* baddeleyite (zirconium oxide), Y_Zr-Ta_Zr associate, ground-state configuration in each charge state: HSEsol (remark: not checked against measurements) relaxation volume of the defect with charge 0 2.0 Å³, dE_f/dε for biaxial strain in the (001) plane, tension positive, q = 0 -33 meV/%, formation energy change per unit tensile strain under [100] uniaxial stress, defect charge 0 -12 meV/%
* 4H-carborundum, Cᵢ-Ti_Si associate, ground-state configuration in each charge state: r²SCAN (remark: not checked against measurements) relaxation volume at charge +2, Fermi level at the top of the valence band 14.8 Å³, charge-state +2 relaxation volume, Fermi level pinned to the conduction band edge 15.6 Å³, linear strain dependence of the formation energy under in-plane biaxial tension on (001), defect charge +2, Fermi level pinned at the valence band edge -629 meV/%, dE_f/dε for uniaxial stress ∥ [100] (ε > 0 in tension, q = +2, E_F = E_VBM, min. over orientations) -273 meV/%, maximum strain derivative of the defect formation energy over orientations, uniaxial tension along [100], charge state +2, Fermi level at the VBM -209 meV/%
* monoclinic gallia, Si_Ga-Be_Ga associate, ground-state configuration in each charge state: HSE (remark: not checked against measurements) relaxation volume at charge +1, Fermi level at the top of the valence band -10.7 Å³, charge-state +1 relaxation volume, Fermi level pinned to the conduction band edge -3.3 Å³
* rutile SnO2 (space group P42/mnm), In on Sn's site next to Nb on Sn's site, in its lowest form at each charge: HSE (remark: not checked against measurements) relaxation volume at charge +1, Fermi level at the top of the valence band 3.0 Å³, charge-state +1 relaxation volume, Fermi level pinned to the conduction band edge 11.8 Å³
* sapphire (aluminium oxide), Mg_Al-Hf_Al associate, ground-state configuration in each charge state: HSEsol (remark: not checked against measurements) relaxation volume at charge +1, Fermi level at the top of the valence band 14.8 Å³, charge-state +1 relaxation volume, Fermi level pinned to the conduction band edge 22.7 Å³
* rhombohedral perovskite lanthanum aluminum oxide, F_O-Ca_La associate, ground-state configuration in each charge state: HSE (remark: rough, as the host's stress is far from linear; depends on the cell's size; not checked against measurements) relaxation volume at charge +1, Fermi level at the top of the valence band -0.9 Å³, charge-state +1 relaxation volume, Fermi level pinned to the conduction band edge -2.3 Å³
* diamond cubic elemental silicon (space group Fd3̄m, No. 227), Te_Si-Au_Si associate, ground-state configuration in each charge state: r²SCAN (remark: the spin is unsure) relaxation volume at charge +1, Fermi level at the top of the valence band 16.3 Å³, charge-state +1 relaxation volume, Fermi level pinned to the conduction band edge 13.5 Å³, minimum dE_f/dε over defect orientations for biaxial tensile strain in the (001) plane, q = +1, E_F at the VBM -213 meV/%, largest (most positive) strain derivative of the formation energy among defect orientations, (001) biaxial tension, charge state +1, Fermi level at the valence band maximum -81 meV/%, dE_f/dε for uniaxial stress ∥ [110] (ε > 0 in tension, q = +1, E_F = E_VBM, min. over orientations) -134 meV/%, maximum strain derivative of the defect formation energy over orientations, uniaxial tension along [110], charge state +1, Fermi level at the VBM 14 meV/%
* wurtzite gallium mononitride, Zn_Ga-Li_Ga associate, ground-state configuration in each charge state: DD-r²SCAN (remark: the pair may not be bound; not checked against measurements) relaxation volume at charge -2, Fermi level at the top of the valence band 4.3 Å³, charge-state -2 relaxation volume, Fermi level pinned to the conduction band edge -7.8 Å³, linear strain dependence of the formation energy under in-plane biaxial tension on (001), defect charge -2, Fermi level pinned at the valence band edge -41 meV/%, dE_f/dε for uniaxial stress ∥ [100] (ε > 0 in tension, q = -2, E_F = E_VBM, min. over orientations) -24 meV/%, maximum strain derivative of the defect formation energy over orientations, uniaxial tension along [100], charge state -2, Fermi level at the VBM -8 meV/%
* HfZrO4 (space group Pc), Mg on Hf's site next to Ti on Hf's site, an ordered alloy, in its lowest form at each charge: DD-r²SCAN (remark: not checked against measurements) relaxation volume of the defect with charge 0 -2.5 Å³, dE_f/dε for biaxial strain in the (001) plane, tension positive, q = 0 43 meV/%, formation energy change per unit tensile strain under [100] uniaxial stress, defect charge 0 19 meV/%
* cubic gallium monophosphide, Si_Ga-N_P associate, ground-state configuration in each charge state: HSE (remark: not checked against measurements) relaxation volume of the defect with charge 0 -24.5 Å³, dE_f/dε for biaxial strain in the (001) plane, tension positive, q = 0 153 meV/%, strain derivative of the defect formation energy for uniaxial stress along [110] (tensile strain positive), charge state 0, minimum over defect orientations 74 meV/%, strain sensitivity of the defect formation energy under [110] uniaxial tensile stress, signed maximum over orientations (q = 0) 76 meV/%
* cubic magnesium monoxide (space group Fm3̄m, No. 225), Li_Mg-Ga_Mg associate, ground-state configuration in each charge state: HSE (remark: not checked against measurements) relaxation volume at charge +1, Fermi level at the top of the valence band -0.6 Å³, charge-state +1 relaxation volume, Fermi level pinned to the conduction band edge 9.7 Å³
* zinc blende gallium monoarsenide (space group F4̄3m, No. 216), Taᵢ defect, ground-state configuration in each charge state: HSE relaxation volume at charge +2, Fermi level at the top of the valence band 16.6 Å³, charge-state +2 relaxation volume, Fermi level pinned to the conduction band edge 54.1 Å³, linear strain dependence of the formation energy under in-plane biaxial tension on (001), defect charge +2, Fermi level pinned at the valence band edge -86 meV/%, ∂E_form/∂ε for [110] uniaxial loading with free lateral relaxation, tensile strain positive, charge +2, Fermi energy at the VBM -42 meV/%